Simulation summary

SevenNet-0 (machine-learned potential) gives Zr2CrMn2Fe in C2/m, No. 12 a K0 of 150 GPa. rVV10 gives Mo2TiS3Se3 in P3m1, No. 156 (on the lattice of Hf2TiS3Se3) a ⟨dNN⟩ of 2.546 Å and a mean distance between the molybdenum site and the 6 closest atoms of 2.580 Å. SCAN predicts that Ca2AsPS6 in R3, No. 146 (remark: doubtful: it includes the strain energy of another functional's geometry) has a ΔHf of -1.10 eV/atom. hybrid DFT (HSE06) gives Mg3BN3 (magnesium boron nitride) in P4/mmm, No. 123 (-3% biaxial strain in the (001) plane, other dimensions held) a theoretical bandgap of 1.50 eV. DFT (LDA) predicts that SnVS3Se in P3m1, No. 156 has a max. atomic spin moment ms of 1.044 μ_B. DFT (LDA) predicts that K2TeCl4 in I4/mmm has a volume per atom of 27.9 A^3/atom. vdW-DF-C09 predicts that ordered ScIn0.5Ga0.5O3 in P-3m1, No. 164 (-3% uniaxial strain along [0001], other dimensions held) has a theoretical bandgap of 2.16 eV. LAK predicts that PdAl2 in P-62m has a theoretical bandgap of 0.00 eV. DFT-PBEsol predicts that Al6PAs5 in C222, No. 21 has a ΔHf of -0.46 eV/atom. PET-OMat-S+D3(BJ) (machine-learned potential) gives RbAgSe in P63/mmc, No. 194 (remark: without LO-TO splitting) a highest phonon wavenumber at q = 0 (without LO–TO splitting) of 155 cm-1. vdW-DF2 gives ordered Zn0.4Cd0.6S0.2Se0.8 in Imm2, No. 44 a volume per atom of 28.6 A^3/atom. vdW-DF2 predicts that ZrAg5O3 in P31m, No. 157 has a density of electronic states g(E) within roughly 0.2 eV on either side of the Fermi level of 0.170 states/eV per atom.